Formula, Space group, Case, Theory, Remark, Result
YAgBi2, P4/nmm, (102) surface, r²SCAN+rVV10, -, work function 4.11 eV
rhombohedral lithium antimony hexafluoride, "R-3, No. 148", -, DFT-HSE06, -, computed least direct gap 7.70 eV
tetragonal thallium(I) metaphosphate, "P-421c, No. 114", -, DFT-HSE06, -, computed band gap 4.52 eV
Mo3Cr13, Amm2, -, DFT-r2SCAN, -, shear modulus 115 GPa; Young's modulus 263 GPa
rock-salt stannous selenide(311) surface, -, -, r²SCAN+rVV10, -, surface energy 0.35 J/m2
HfRh4In3, P4/mmm, -, r²SCAN+rVV10, -, volume 16.4 Å³/atom
Na2Mn(SO4)2, C2/c, (111) surface, r²SCAN+U, perhaps lowered by a distortion, surface energy 0.39 J/m2
tetragonal Ba1 Cu1 Te2, "P4/nmm, No. 129", -, r²SCANh, -, net moment 0.00 μB/atom